Simulation summary

Compound	Space group	System	Theory	Perpendicular strain ε⊥ along the (0001) normal [%]
TaW4CN4	P-6m2	+1% biaxial strain in the (0001) plane	PBE	-0.620
Ga2SbAs	P3m1	+3% biaxial strain in the (0001) plane	PBE	-1.289
trigonal PdNiAu₂Sn₄	P3̄m1, #164	+1.2% biaxial strain in the (0001) plane	PBEsol	-1.158
hexagonal NbW₂MoSe₈	P6̄m2, #187	-4.5% biaxial strain in the (0001) plane	PBE+D3(BJ)	2.084
hexagonal CoAg₃	P6̄m2, #187	+1% biaxial strain in the (0001) plane	PBE	-0.919
rhombohedral Ca₂SiCO₆	R32, #155	+1.2% biaxial strain in the (0001) plane	PBE	-1.321
hexagonal WMo₃Te₈	P6̄m2, #187	+1.2% biaxial strain in the (0001) plane	rev-vdW-DF2	-0.611
WMoS4	P-6m2	+2% biaxial strain in the (0001) plane	PBE+D3(BJ)	-0.646
rhombohedral Hf₄ZrC₅	R3̄m, #166	-1% biaxial strain in the (0001) plane	PBE	0.533
rhombohedral HfNbO₄	R3̄m, #166	-3% biaxial strain in the (0001) plane	PBEsol	3.984
GeSi3	P3m1	-1.2% biaxial strain in the (0001) plane	PBE	0.359
hexagonal SnMoS₄	P6̄m2, #187	+2% biaxial strain in the (0001) plane	PBE+D3(BJ)	-0.853
Pb5Zr3Ti2O15	R3m	-1.2% biaxial strain in the (0001) plane	PBE	0.832
rhombohedral Ta₃V₈W	R3m, #160	-2.4% biaxial strain in the (0001) plane	PBE	2.588
ZrTa4C5	R-3m	-3% biaxial strain in the (0001) plane	PBEsol	2.287
rhombohedral Ni₄GeSi₃	R3, #146	-1% biaxial strain in the (0001) plane	PBE	1.092